Relaxed structures from a DFT study of the etch step (*O)SiF3 + ClF3(g) → *OClF2 + SiF4(g) (ClF3 breaking the last Si-O back bond; once the site has reacted with 2 HF) on α-cristobalite SiO2(101) with 4.9 single silanols per nm²

They can include metastable forms, forms that only their symmetry keeps from distorting, and reference structures, such as a clean host or a free molecule. Many lattices were held, and may come from another functional. Learned potentials proposed many of the starting structures, and made any amorphous part.

A slab (1 Cl, 6 F, 17 H, 63 O and 32 Si atoms), relaxed in r2SCAN+rVV10 with the first 40 atoms held:
119
Lattice="12.8567 0 0 -2.0524 12.6918 0 0 0 25" pbc="T T F"
H 7.08 2.814 6
H 3.353 5.987 6
H -0.375 9.16 6
H 8.755 12.333 6
H 1.73 0.184 6.474
H 10.859 3.357 6.474
H 7.132 6.53 6.474
H 3.405 9.703 6.474
O 5.86 1.102 7.332
O 2.133 4.275 7.332
O 11.262 7.448 7.332
O 7.535 10.621 7.332
Si 6.589 2.542 7.355
Si 2.862 5.715 7.355
Si -0.866 8.888 7.355
Si 8.264 12.061 7.355
Si 2.254 0.295 7.843
O 9.267 0.518 7.774
Si 11.383 3.467 7.843
O 5.539 3.691 7.774
Si 7.656 6.64 7.843
O 1.812 6.864 7.774
Si 3.929 9.813 7.843
O 10.941 10.037 7.774
O 0 2.816 7.898
O 9.129 5.989 7.898
O 5.402 9.162 7.898
O 1.675 12.335 7.898
Si 5.232 0.017 8.345
O 2.383 1.84 8.29
Si 1.505 3.19 8.345
O 11.512 5.013 8.29
Si 10.634 6.363 8.345
O 7.785 8.186 8.29
Si 6.907 9.536 8.345
O 4.058 11.358 8.29
O 7.806 2.577 8.414
O 4.078 5.75 8.414
O 0.351 8.923 8.414
O 9.481 12.096 8.414
Si 5.379 4.896 8.842
Si 9.1 1.721 8.869
O 10.409 2.663 8.874
O 6.68 5.85 8.856
Si 1.647 8.064 8.858
O 2.952 9.022 8.859
Si 10.777 11.235 8.856
O -0.774 12.189 8.865
O 1.519 3.821 9.83
O 10.707 7.082 9.781
O 7.051 10.108 9.833
O 5.247 0.623 9.852
O 5.193 4.314 10.327
O 8.844 1.167 10.402
O 1.452 7.509 10.36
O 10.527 10.685 10.352
H 5.944 12.208 10.715
O 9.139 5.535 11.138
Si 9.987 6.904 11.202
Si 6.271 10.061 11.234
O 5.494 11.5 11.217
Si 4.616 0.494 11.336
O -0.059 2.28 11.256
Si 0.835 3.636 11.28
O 5.186 8.891 11.346
O 1.6 11.895 11.388
O 8.993 8.139 11.492
O -0.111 4.909 11.595
O 3.886 1.842 11.773
Si 5.618 4.792 11.818
O 5.758 6.4 11.909
Si 1.871 7.823 11.901
Si 10.968 10.952 11.891
H 4.509 12.199 11.928
Si 9.276 1.57 11.956
O 9.454 3.158 12.107
O 7.087 4.233 12.149
O -0.428 10.335 12.127
O 10.726 0.909 12.222
O 3.33 7.228 12.217
O 1.958 9.408 12.175
O -1.816 12.531 12.213
O 5.907 0.19 12.346
Si 8.643 4.539 12.318
Si 12.304 1.232 12.396
O 1.976 3.554 12.412
O 11.114 6.876 12.354
Si 4.867 7.661 12.379
O 7.348 9.981 12.425
Si 1.098 10.751 12.446
Si -0.418 6.025 12.733
Si 8.705 9.138 12.73
Si 3.437 2.993 12.843
O 4.474 4.235 12.804
O 0.813 7.059 12.86
O 9.907 10.209 12.867
O 8.242 0.954 13.039
F 6.129 2.3 13.542
O 8.964 5.223 13.763
Si 6.658 0.828 13.944
O -0.282 1.877 13.866
O 5.18 8.096 13.899
O 1.191 11.276 13.959
H 9.876 5.139 14.086
O -0.826 5.299 14.133
O 8.393 8.313 14.09
H 0.614 1.795 14.22
H 8.694 7.394 14.157
H 6.102 8.182 14.177
F 5.132 11.824 14.168
O 3.186 2.369 14.31
H 1.95 11.787 14.28
H -0.373 4.487 14.382
Cl 7.14 12.073 14.501
F 5.204 0.39 14.665
H 3.899 1.832 14.688
F 8.729 12.362 14.779
F 7.362 1.253 15.337
F 7.106 10.73 15.425

A slab (1 Cl, 6 F, 17 H, 63 O and 32 Si atoms), relaxed in r2SCAN+rVV10 with the first 40 atoms held:
119
Lattice="12.8567 0 0 -2.0524 12.6918 0 0 0 25" pbc="T T F"
H 7.08 2.814 6
H 3.353 5.987 6
H -0.375 9.16 6
H 8.755 12.333 6
H 1.73 0.184 6.474
H 10.859 3.357 6.474
H 7.132 6.53 6.474
H 3.405 9.703 6.474
O 5.86 1.102 7.332
O 2.133 4.275 7.332
O 11.262 7.448 7.332
O 7.535 10.621 7.332
Si 6.589 2.542 7.355
Si 2.862 5.715 7.355
Si -0.866 8.888 7.355
Si 8.264 12.061 7.355
Si 2.254 0.295 7.843
O 9.267 0.518 7.774
Si 11.383 3.467 7.843
O 5.539 3.691 7.774
Si 7.656 6.64 7.843
O 1.812 6.864 7.774
Si 3.929 9.813 7.843
O 10.941 10.037 7.774
O 0 2.816 7.898
O 9.129 5.989 7.898
O 5.402 9.162 7.898
O 1.675 12.335 7.898
Si 5.232 0.017 8.345
O 2.383 1.84 8.29
Si 1.505 3.19 8.345
O 11.512 5.013 8.29
Si 10.634 6.363 8.345
O 7.785 8.186 8.29
Si 6.907 9.536 8.345
O 4.058 11.358 8.29
O 7.806 2.577 8.414
O 4.078 5.75 8.414
O 0.351 8.923 8.414
O 9.481 12.096 8.414
Si 10.774 11.234 8.85
Si 9.103 1.719 8.857
O 10.41 2.666 8.876
Si 5.377 4.894 8.852
O 6.68 5.848 8.859
Si 1.648 8.063 8.854
O 2.951 9.025 8.862
O -0.774 12.186 8.865
O 1.565 3.904 9.789
O 10.671 7.064 9.795
O 7.034 10.119 9.835
O 5.222 0.592 9.873
O 5.2 4.31 10.343
O 1.461 7.477 10.344
O 10.495 10.666 10.33
O 8.885 1.128 10.376
H 5.788 12.115 10.77
O 0.294 2.173 11.19
O 9.185 5.45 11.178
Si 9.991 6.849 11.235
Si 4.557 0.413 11.341
Si 0.948 3.652 11.253
Si 6.284 10.018 11.255
O 5.373 11.38 11.256
O 5.332 8.74 11.369
O 1.586 11.781 11.364
O -0.134 4.798 11.61
O 8.984 8.067 11.574
O 3.792 1.738 11.804
Si 5.711 4.666 11.845
Si 11.037 10.845 11.844
O 11.023 0.881 11.926
Si 9.529 1.462 11.854
Si 1.934 7.726 11.878
O 5.853 6.261 12.049
O -0.393 10.113 11.954
O 9.574 3.042 12.12
O 7.17 4.035 12.094
O 3.401 7.108 12.126
H 4.38 12.109 12.059
O 2.04 9.307 12.196
O -1.59 12.408 12.194
Si 12.572 1.14 12.295
Si 8.715 4.399 12.323
O 5.796 0.133 12.418
O 2.112 3.719 12.36
O 11.155 6.82 12.354
Si 4.927 7.54 12.404
O 7.4 10.041 12.425
Si 1.085 10.6 12.384
Si -0.389 5.952 12.73
Si 3.447 2.95 12.846
O 0.882 6.944 12.828
Si 8.724 9.14 12.765
O 4.645 4.026 12.87
O 9.975 10.16 12.852
O 8.654 0.653 12.989
O -0.128 1.79 13.774
F 6.279 1.997 13.795
O 8.979 5.051 13.787
O 5.104 8.014 13.932
O 0.998 11.108 13.905
H 9.886 4.998 14.126
O -0.787 5.262 14.15
O 8.36 8.377 14.145
F 4.778 11.613 14.099
Cl 7.575 12.307 14.144
Si 6.338 0.456 14.237
H 0.742 1.727 14.193
O 3.039 2.359 14.296
H 8.712 7.491 14.292
H 5.988 8.205 14.269
H 1.724 11.564 14.346
H -0.289 4.49 14.439
H 3.661 1.771 14.744
F 4.844 0.265 14.844
F 10.057 0.95 14.957
F 8.474 11.379 15.286
F 7.23 0.732 15.537

A slab (1 Cl, 6 F, 17 H, 63 O and 32 Si atoms), relaxed in r2SCAN+rVV10 with the first 40 atoms held:
119
Lattice="12.8567 0 0 -2.0524 12.6918 0 0 0 25" pbc="T T F"
H 7.08 2.814 6
H 3.353 5.987 6
H -0.375 9.16 6
H 8.755 12.333 6
H 1.73 0.184 6.474
H 10.859 3.357 6.474
H 7.132 6.53 6.474
H 3.405 9.703 6.474
O 5.86 1.102 7.332
O 2.133 4.275 7.332
O 11.262 7.448 7.332
O 7.535 10.621 7.332
Si 6.589 2.542 7.355
Si 2.862 5.715 7.355
Si -0.866 8.888 7.355
Si 8.264 12.061 7.355
Si 2.254 0.295 7.843
O 9.267 0.518 7.774
Si 11.383 3.467 7.843
O 5.539 3.691 7.774
Si 7.656 6.64 7.843
O 1.812 6.864 7.774
Si 3.929 9.813 7.843
O 10.941 10.037 7.774
O 0 2.816 7.898
O 9.129 5.989 7.898
O 5.402 9.162 7.898
O 1.675 12.335 7.898
Si 5.232 0.017 8.345
O 2.383 1.84 8.29
Si 1.505 3.19 8.345
O 11.512 5.013 8.29
Si 10.634 6.363 8.345
O 7.785 8.186 8.29
Si 6.907 9.536 8.345
O 4.058 11.358 8.29
O 7.806 2.577 8.414
O 4.078 5.75 8.414
O 0.351 8.923 8.414
O 9.481 12.096 8.414
Si 10.773 11.234 8.85
Si 9.103 1.719 8.857
O 10.41 2.666 8.875
Si 5.378 4.894 8.851
O 6.68 5.849 8.859
Si 1.649 8.063 8.855
O 2.951 9.025 8.861
O -0.774 12.186 8.865
O 1.565 3.903 9.789
O 10.67 7.064 9.795
O 7.036 10.121 9.834
O 5.222 0.595 9.872
O 5.204 4.307 10.342
O 1.465 7.478 10.346
O 10.494 10.667 10.33
O 8.882 1.125 10.374
H 5.791 12.121 10.763
O 0.289 2.178 11.194
O 9.183 5.457 11.183
Si 9.992 6.853 11.238
O 5.373 11.387 11.248
Si 4.559 0.418 11.341
Si 0.949 3.655 11.254
Si 6.285 10.026 11.253
O 5.332 8.748 11.37
O 1.587 11.787 11.367
O -0.131 4.805 11.608
O 8.989 8.075 11.577
O 3.795 1.744 11.806
Si 5.714 4.669 11.843
Si 11.038 10.85 11.844
O 11.021 0.876 11.921
Si 9.528 1.462 11.85
Si 1.938 7.731 11.879
O 5.856 6.266 12.036
O -0.392 10.117 11.954
O 9.576 3.042 12.109
O 7.171 4.037 12.1
O 3.404 7.116 12.133
H 4.386 12.116 12.052
O 2.041 9.313 12.195
O -1.588 12.412 12.191
Si 12.567 1.141 12.294
Si 8.718 4.398 12.324
O 5.802 0.139 12.414
O 2.111 3.719 12.363
O 11.158 6.825 12.355
Si 4.934 7.544 12.403
O 7.402 10.052 12.422
Si 1.086 10.605 12.385
Si -0.385 5.958 12.73
Si 3.45 2.955 12.848
O 0.885 6.95 12.83
Si 8.724 9.151 12.763
O 4.645 4.034 12.869
O 9.976 10.169 12.855
O 8.653 0.657 12.988
O -0.14 1.784 13.776
F 6.274 2 13.798
O 8.99 5.04 13.792
O 5.125 8.011 13.931
O 0.997 11.11 13.907
H 9.899 4.989 14.124
O -0.783 5.267 14.15
O 8.351 8.394 14.145
F 4.786 11.615 14.091
Si 6.339 0.456 14.232
H 0.725 1.712 14.203
Cl 7.575 12.335 14.166
O 3.047 2.367 14.3
H 8.732 7.525 14.318
H 6.015 8.188 14.261
H 1.719 11.572 14.348
H -0.278 4.503 14.447
H 3.672 1.784 14.75
F 4.845 0.259 14.837
F 10.038 0.996 14.957
F 8.474 11.441 15.331
F 7.229 0.732 15.535

A slab (1 Cl, 6 F, 17 H, 63 O and 32 Si atoms), relaxed in r2SCAN+rVV10 with the first 40 atoms held:
119
Lattice="12.8567 0 0 -2.0524 12.6918 0 0 0 25" pbc="T T F"
H 7.08 2.814 6
H 3.353 5.987 6
H -0.375 9.16 6
H 8.755 12.333 6
H 1.73 0.184 6.474
H 10.859 3.357 6.474
H 7.132 6.53 6.474
H 3.405 9.703 6.474
O 5.86 1.102 7.332
O 2.133 4.275 7.332
O 11.262 7.448 7.332
O 7.535 10.621 7.332
Si 6.589 2.542 7.355
Si 2.862 5.715 7.355
Si -0.866 8.888 7.355
Si 8.264 12.061 7.355
Si 2.254 0.295 7.843
O 9.267 0.518 7.774
Si 11.383 3.467 7.843
O 5.539 3.691 7.774
Si 7.656 6.64 7.843
O 1.812 6.864 7.774
Si 3.929 9.813 7.843
O 10.941 10.037 7.774
O 0 2.816 7.898
O 9.129 5.989 7.898
O 5.402 9.162 7.898
O 1.675 12.335 7.898
Si 5.232 0.017 8.345
O 2.383 1.84 8.29
Si 1.505 3.19 8.345
O 11.512 5.013 8.29
Si 10.634 6.363 8.345
O 7.785 8.186 8.29
Si 6.907 9.536 8.345
O 4.058 11.358 8.29
O 7.806 2.577 8.414
O 4.078 5.75 8.414
O 0.351 8.923 8.414
O 9.481 12.096 8.414
Si 9.105 1.722 8.847
O 10.41 2.672 8.872
Si 5.377 4.892 8.855
O 6.68 5.848 8.864
Si 1.65 8.062 8.854
O 2.953 9.021 8.863
Si 10.78 11.236 8.853
O -0.774 12.193 8.864
O 1.532 3.906 9.784
O 10.657 7.031 9.811
O 6.947 10.149 9.833
O 5.257 0.599 9.864
O 5.196 4.299 10.347
O 1.46 7.47 10.343
O 10.563 10.666 10.346
O 8.899 1.136 10.352
H 5.36 11.92 10.87
O 0.2 2.199 11.2
Si 0.881 3.667 11.232
O 9.134 5.441 11.219
Si 9.958 6.834 11.245
Si 4.514 0.444 11.306
O 5.45 8.529 11.325
Si 6.214 9.943 11.257
O 1.664 11.722 11.291
O 5.156 11.166 11.441
O 3.493 1.686 11.546
O -0.197 4.823 11.566
O 8.969 8.075 11.551
Si 9.506 1.439 11.831
Si 5.682 4.517 11.88
Si 1.925 7.695 11.882
Si 11.053 10.876 11.877
O 10.98 0.831 12.005
O 9.584 3.015 12.138
O 7.16 3.918 12.118
O 3.386 7.068 12.143
O -0.365 10.191 12.104
O 5.781 6.086 12.237
O 2.042 9.268 12.218
O -1.604 12.443 12.217
Si 12.527 1.158 12.324
O 2.052 3.757 12.335
Si 8.693 4.352 12.342
O 11.111 6.82 12.38
Si 4.928 7.445 12.427
O 7.369 10.024 12.403
Si 1.168 10.619 12.379
H 6.367 0.05 12.55
O 5.548 0.566 12.553
Si 3.315 2.814 12.705
Si -0.428 5.943 12.723
Si 8.706 9.147 12.744
O 4.644 3.725 12.837
O 0.851 6.926 12.823
O 9.954 10.173 12.84
O 8.521 0.62 12.866
O -0.147 1.826 13.795
O 8.938 4.985 13.82
O 5.095 8.045 13.918
O 1.288 11.216 13.884
Cl 7.205 12.177 14.008
O 2.848 2.157 14.116
H 9.854 4.965 14.139
O -0.804 5.209 14.128
O 8.354 8.363 14.119
H 0.755 1.795 14.154
H 5.991 8.19 14.249
H 2.178 11.348 14.224
H -0.371 4.373 14.336
H 8.739 7.491 14.265
H 3.469 1.657 14.655
F 6.883 2.333 14.806
F 9.287 0.689 15.138
F 7.887 11.139 15.243
F 4.507 12.475 15.158
Si 6.367 1.216 15.756
F 4.819 1.403 15.974
F 7.074 1.307 17.14

A slab (1 Cl, 6 F, 17 H, 63 O and 32 Si atoms), relaxed in r2SCAN+rVV10 with the first 40 atoms held:
119
Lattice="12.8567 0 0 -2.0524 12.6918 0 0 0 25" pbc="T T F"
H 7.08 2.814 6
H 3.353 5.987 6
H -0.375 9.16 6
H 8.755 12.333 6
H 1.73 0.184 6.474
H 10.859 3.357 6.474
H 7.132 6.53 6.474
H 3.405 9.703 6.474
O 5.86 1.102 7.332
O 2.133 4.275 7.332
O 11.262 7.448 7.332
O 7.535 10.621 7.332
Si 6.589 2.542 7.355
Si 2.862 5.715 7.355
Si -0.866 8.888 7.355
Si 8.264 12.061 7.355
Si 2.254 0.295 7.843
O 9.267 0.518 7.774
Si 11.383 3.467 7.843
O 5.539 3.691 7.774
Si 7.656 6.64 7.843
O 1.812 6.864 7.774
Si 3.929 9.813 7.843
O 10.941 10.037 7.774
O 0 2.816 7.898
O 9.129 5.989 7.898
O 5.402 9.162 7.898
O 1.675 12.335 7.898
Si 5.232 0.017 8.345
O 2.383 1.84 8.29
Si 1.505 3.19 8.345
O 11.512 5.013 8.29
Si 10.634 6.363 8.345
O 7.785 8.186 8.29
Si 6.907 9.536 8.345
O 4.058 11.358 8.29
O 7.806 2.577 8.414
O 4.078 5.75 8.414
O 0.351 8.923 8.414
O 9.481 12.096 8.414
Si 10.775 11.237 8.842
Si 9.106 1.719 8.852
O 10.408 2.672 8.868
Si 5.378 4.892 8.853
O 6.679 5.849 8.861
Si 1.65 8.065 8.858
O 2.955 9.02 8.863
O -0.776 12.188 8.867
O 1.537 3.867 9.809
O 10.682 7.054 9.8
O 6.945 10.152 9.832
O 5.267 0.607 9.851
O 5.202 4.299 10.342
O 10.505 10.657 10.325
O 8.936 1.13 10.366
O 1.453 7.513 10.363
H 5.485 12.041 10.969
O 0.113 2.233 11.244
O 9.07 5.549 11.187
Si 9.971 6.888 11.229
O 1.634 11.716 11.228
Si 4.524 0.416 11.283
Si 0.886 3.657 11.265
O 5.404 8.601 11.349
Si 6.22 9.987 11.268
O 3.555 1.692 11.526
O 9.024 8.157 11.537
O 5.207 11.249 11.451
O -0.141 4.861 11.588
Si 9.488 1.542 11.845
Si 11.031 10.897 11.828
Si 5.68 4.548 11.873
Si 1.91 7.752 11.905
O 9.646 3.138 11.998
O -0.405 10.177 12.024
O 7.169 3.962 12.117
O 10.914 0.86 12.154
O 5.763 6.127 12.193
O 3.366 7.115 12.16
O -1.642 12.462 12.162
Si 8.701 4.423 12.291
O 2.004 9.321 12.274
Si 12.485 1.17 12.365
O 2.045 3.678 12.391
O 11.106 6.822 12.376
Si 4.912 7.483 12.431
O 7.37 10.032 12.406
Si 1.111 10.666 12.351
O 5.569 0.418 12.52
H 4.116 12.344 12.527
Si 3.359 2.781 12.716
Si -0.416 5.977 12.734
Si 8.699 9.188 12.738
O 4.641 3.759 12.827
O 0.838 6.985 12.85
O 8.414 0.972 12.907
O 9.953 10.235 12.867
O 8.978 5.002 13.785
O 1.192 11.406 13.789
O -0.091 1.759 13.853
O 5.088 8.033 13.938
H 0.835 1.739 14.148
O 2.992 2.027 14.113
H 9.896 4.96 14.097
O -0.807 5.26 14.144
O 8.425 8.42 14.139
H 3.514 1.243 14.33
H 8.803 7.543 14.273
H 5.974 8.237 14.259
Si 7.95 1.069 14.434
H -0.286 4.506 14.439
H 0.439 11.301 14.387
F 6.84 2.154 14.646
F 5.338 12.375 14.895
F 8.169 11.51 14.969
Cl 9.88 11.502 15.084
F 9.165 1.48 15.341
F -1.199 11.525 15.257
F 9.79 12.371 16.437

A slab (1 Cl, 6 F, 17 H, 63 O and 32 Si atoms), relaxed in r2SCAN+rVV10 with the first 40 atoms held:
119
Lattice="12.8567 0 0 -2.0524 12.6918 0 0 0 25" pbc="T T F"
H 7.08 2.814 6
H 3.353 5.987 6
H -0.375 9.16 6
H 8.755 12.333 6
H 1.73 0.184 6.474
H 10.859 3.357 6.474
H 7.132 6.53 6.474
H 3.405 9.703 6.474
O 5.86 1.102 7.332
O 2.133 4.275 7.332
O 11.262 7.448 7.332
O 7.535 10.621 7.332
Si 6.589 2.542 7.355
Si 2.862 5.715 7.355
Si -0.866 8.888 7.355
Si 8.264 12.061 7.355
Si 2.254 0.295 7.843
O 9.267 0.518 7.774
Si 11.383 3.467 7.843
O 5.539 3.691 7.774
Si 7.656 6.64 7.843
O 1.812 6.864 7.774
Si 3.929 9.813 7.843
O 10.941 10.037 7.774
O 0 2.816 7.898
O 9.129 5.989 7.898
O 5.402 9.162 7.898
O 1.675 12.335 7.898
Si 5.232 0.017 8.345
O 2.383 1.84 8.29
Si 1.505 3.19 8.345
O 11.512 5.013 8.29
Si 10.634 6.363 8.345
O 7.785 8.186 8.29
Si 6.907 9.536 8.345
O 4.058 11.358 8.29
O 7.806 2.577 8.414
O 4.078 5.75 8.414
O 0.351 8.923 8.414
O 9.481 12.096 8.414
Si 10.777 11.237 8.835
Si 9.104 1.716 8.85
O 10.41 2.668 8.868
Si 5.378 4.89 8.853
O 6.679 5.848 8.863
Si 1.652 8.067 8.856
O 2.955 9.022 8.863
O -0.779 12.194 8.866
O 5.282 0.63 9.841
O 1.533 3.858 9.814
O 10.632 7.056 9.808
O 6.955 10.162 9.826
O 5.192 4.287 10.337
O 10.54 10.621 10.306
O 8.933 1.098 10.353
O 1.472 7.516 10.364
H 5.474 12.027 10.925
O 1.666 11.738 11.208
Si 4.549 0.44 11.276
O 0.11 2.299 11.338
Si 0.909 3.707 11.287
O 9.102 5.553 11.276
Si 9.971 6.91 11.273
Si 6.261 10.007 11.277
O 5.478 8.603 11.384
O 5.216 11.249 11.441
O 3.57 1.706 11.53
O -0.093 4.928 11.601
O 9.003 8.15 11.636
Si 9.507 1.517 11.82
Si 11.084 10.892 11.797
O 9.682 3.111 11.929
Si 5.711 4.522 11.857
Si 1.968 7.774 11.891
O -0.345 10.188 12.02
O -1.575 12.477 12.047
O 10.932 0.817 12.112
O 7.191 3.904 12.06
O 3.421 7.125 12.132
O 5.811 6.101 12.169
O 2.079 9.346 12.241
Si 12.495 1.129 12.333
Si 8.717 4.366 12.303
Si 1.17 10.678 12.331
O 2.084 3.719 12.396
O 11.157 6.875 12.369
Si 4.972 7.459 12.426
O 7.426 10.116 12.389
O 5.603 0.438 12.504
H 4.15 12.362 12.5
Si 3.381 2.796 12.718
Si -0.369 6.048 12.745
O 4.677 3.752 12.837
Si 8.752 9.275 12.773
O 10.024 10.278 12.848
O 8.452 0.978 12.915
O 0.902 7.037 12.864
O 8.913 4.786 13.85
O 1.291 11.418 13.767
O -0.104 1.548 13.906
O 5.148 7.961 13.952
H 0.837 1.653 14.149
O 2.977 2.042 14.106
H 9.806 4.975 14.167
O -0.743 5.352 14.168
O 8.522 8.538 14.202
H 3.489 1.254 14.333
H 6.047 8.014 14.297
Si 7.956 1.07 14.43
H 0.589 11.333 14.423
F 6.82 2.126 14.632
H -0.086 4.805 14.608
F 5.373 12.357 14.875
H 8.606 9.088 14.986
F 8.657 11.819 14.992
Cl 10.343 12.103 15.231
F 9.142 1.489 15.371
F -0.774 12.25 15.522
F 10.413 10.671 16.013

A slab (1 Cl, 6 F, 17 H, 63 O and 32 Si atoms), relaxed in r2SCAN+rVV10 with the first 40 atoms held:
119
Lattice="12.8567 0 0 -2.0524 12.6918 0 0 0 25" pbc="T T F"
H 7.08 2.814 6
H 3.353 5.987 6
H -0.375 9.16 6
H 8.755 12.333 6
H 1.73 0.184 6.474
H 10.859 3.357 6.474
H 7.132 6.53 6.474
H 3.405 9.703 6.474
O 5.86 1.102 7.332
O 2.133 4.275 7.332
O 11.262 7.448 7.332
O 7.535 10.621 7.332
Si 6.589 2.542 7.355
Si 2.862 5.715 7.355
Si -0.866 8.888 7.355
Si 8.264 12.061 7.355
Si 2.254 0.295 7.843
O 9.267 0.518 7.774
Si 11.383 3.467 7.843
O 5.539 3.691 7.774
Si 7.656 6.64 7.843
O 1.812 6.864 7.774
Si 3.929 9.813 7.843
O 10.941 10.037 7.774
O 0 2.816 7.898
O 9.129 5.989 7.898
O 5.402 9.162 7.898
O 1.675 12.335 7.898
Si 5.232 0.017 8.345
O 2.383 1.84 8.29
Si 1.505 3.19 8.345
O 11.512 5.013 8.29
Si 10.634 6.363 8.345
O 7.785 8.186 8.29
Si 6.907 9.536 8.345
O 4.058 11.358 8.29
O 7.806 2.577 8.414
O 4.078 5.75 8.414
O 0.351 8.923 8.414
O 9.481 12.096 8.414
Si 9.103 1.718 8.849
Si 10.777 11.236 8.847
O 10.41 2.667 8.869
Si 5.379 4.892 8.852
O 6.679 5.85 8.861
Si 1.651 8.065 8.852
O 2.954 9.022 8.863
O -0.779 12.194 8.864
O 1.528 3.866 9.81
O 10.668 7.061 9.799
O 6.961 10.157 9.827
O 5.257 0.614 9.852
O 5.208 4.298 10.342
O 1.468 7.487 10.348
O 10.543 10.648 10.331
O 8.903 1.121 10.357
H 5.529 12.047 10.88
O 9.084 5.559 11.209
Si 9.964 6.913 11.238
O 1.582 11.754 11.214
Si 4.518 0.424 11.287
O 0.124 2.267 11.305
Si 0.895 3.69 11.278
Si 6.243 10.007 11.267
O 5.406 8.632 11.35
O 5.242 11.289 11.411
O 3.583 1.714 11.576
O -0.127 4.898 11.599
O 9.006 8.165 11.563
Si 9.48 1.536 11.825
Si 11.048 10.889 11.848
Si 5.706 4.564 11.865
Si 1.947 7.75 11.877
O 9.661 3.13 11.956
O 10.906 0.838 12.08
O 7.185 3.96 12.111
O 3.397 7.108 12.15
O -0.374 10.196 12.068
O -1.624 12.469 12.138
O 5.804 6.147 12.16
O 2.067 9.331 12.187
Si 12.464 1.146 12.343
Si 8.722 4.412 12.289
Si 1.15 10.655 12.332
O 2.07 3.728 12.385
O 11.118 6.856 12.37
Si 4.942 7.492 12.418
O 7.38 10.065 12.408
H 4.189 12.329 12.396
O 5.578 0.346 12.512
Si 3.376 2.832 12.736
Si -0.4 6.028 12.733
O 4.663 3.803 12.838
O 0.866 7.023 12.843
Si 8.713 9.228 12.76
O 8.421 0.997 12.917
O 9.982 10.227 12.866
O 8.999 4.934 13.801
O 1.26 11.283 13.825
O -0.206 1.664 13.886
O 5.122 8.027 13.931
H 9.919 4.921 14.106
H 0.704 1.669 14.228
O 2.98 2.133 14.151
O -0.783 5.336 14.159
H 6.018 8.2 14.249
O 8.374 8.462 14.151
H 2.106 11.208 14.275
Si 7.889 1.063 14.42
H 8.876 7.676 14.387
H 3.533 1.412 14.469
F 6.728 2.103 14.594
H -0.16 4.727 14.565
F 8.302 11.848 14.682
F 5.293 12.347 14.845
F 9.028 1.513 15.402
Cl 9.847 12.298 15.361
F -1.476 12.645 16.089
F 9.743 10.99 16.308

A slab (1 Cl, 6 F, 17 H, 63 O and 32 Si atoms), relaxed in r2SCAN+rVV10 with the first 40 atoms held:
119
Lattice="12.8567 0 0 -2.0524 12.6918 0 0 0 25" pbc="T T F"
H 7.08 2.814 6
H 3.353 5.987 6
H -0.375 9.16 6
H 8.755 12.333 6
H 1.73 0.184 6.474
H 10.859 3.357 6.474
H 7.132 6.53 6.474
H 3.405 9.703 6.474
O 5.86 1.102 7.332
O 2.133 4.275 7.332
O 11.262 7.448 7.332
O 7.535 10.621 7.332
Si 6.589 2.542 7.355
Si 2.862 5.715 7.355
Si -0.866 8.888 7.355
Si 8.264 12.061 7.355
Si 2.254 0.295 7.843
O 9.267 0.518 7.774
Si 11.383 3.467 7.843
O 5.539 3.691 7.774
Si 7.656 6.64 7.843
O 1.812 6.864 7.774
Si 3.929 9.813 7.843
O 10.941 10.037 7.774
O 0 2.816 7.898
O 9.129 5.989 7.898
O 5.402 9.162 7.898
O 1.675 12.335 7.898
Si 5.232 0.017 8.345
O 2.383 1.84 8.29
Si 1.505 3.19 8.345
O 11.512 5.013 8.29
Si 10.634 6.363 8.345
O 7.785 8.186 8.29
Si 6.907 9.536 8.345
O 4.058 11.358 8.29
O 7.806 2.577 8.414
O 4.078 5.75 8.414
O 0.351 8.923 8.414
O 9.481 12.096 8.414
Si 10.776 11.235 8.84
Si 9.105 1.718 8.851
O 10.41 2.669 8.868
Si 5.378 4.892 8.853
O 6.679 5.849 8.861
Si 1.652 8.067 8.857
O 2.955 9.021 8.862
O -0.78 12.193 8.866
O 5.267 0.62 9.845
O 1.524 3.861 9.814
O 10.671 7.061 9.799
O 6.949 10.157 9.83
O 5.202 4.296 10.342
O 10.52 10.621 10.309
O 8.93 1.125 10.364
O 1.467 7.514 10.363
H 5.486 12.047 10.935
O 9.072 5.56 11.194
Si 9.958 6.909 11.231
O 1.625 11.741 11.217
Si 4.525 0.433 11.279
O 0.11 2.278 11.323
Si 0.892 3.696 11.282
Si 6.235 10.005 11.273
O 5.423 8.616 11.364
O 5.215 11.266 11.439
O 3.56 1.712 11.529
O 8.999 8.162 11.549
O -0.125 4.908 11.598
Si 9.486 1.548 11.837
Si 11.038 10.87 11.815
Si 5.692 4.551 11.87
Si 1.936 7.779 11.898
O 9.662 3.143 11.965
O -0.384 10.179 12.029
O 10.908 0.854 12.142
O 7.179 3.958 12.108
O -1.633 12.454 12.081
O 5.777 6.13 12.18
O 3.385 7.131 12.165
O 2.04 9.35 12.246
Si 12.48 1.135 12.347
Si 8.711 4.42 12.283
Si 1.127 10.682 12.345
O 2.064 3.719 12.394
O 11.103 6.85 12.372
Si 4.935 7.489 12.436
O 7.384 10.075 12.407
O 5.579 0.428 12.507
H 4.136 12.361 12.494
Si 3.366 2.803 12.715
Si -0.406 6.034 12.735
Si 8.709 9.22 12.746
O 4.655 3.768 12.835
O 8.412 1.012 12.917
O 0.853 7.033 12.851
O 9.979 10.225 12.855
O 8.984 4.962 13.79
O 1.24 11.409 13.785
O -0.088 1.587 13.902
O 5.125 8.017 13.949
H 0.857 1.689 14.13
O 2.965 2.05 14.106
H 9.897 4.918 14.111
O 8.384 8.458 14.142
O -0.785 5.339 14.16
H 3.485 1.271 14.344
H 8.852 7.642 14.349
H 6.021 8.195 14.262
Si 7.945 1.163 14.439
H 0.496 11.401 14.404
F 6.739 2.148 14.608
H -0.126 4.8 14.606
F 8.595 12.079 14.964
F 5.471 12.452 14.988
Cl 10.284 12.138 15.227
F 9.117 1.744 15.309
F -0.804 12.099 15.507
F 10.194 10.72 16.004
